Calculations on the Al_Cu substitutional defect at the (112) symmetric [1-10]-tilt grain boundary in θ-CuAl2 (interface area per antisite atom A = 0.83 nm²) with RPBE (remark: not checked against measurements) yield a minimum segregation energy over all sites, relative to a substitutional site in bulk CuAl2 (negative if bound) of -0.12 eV.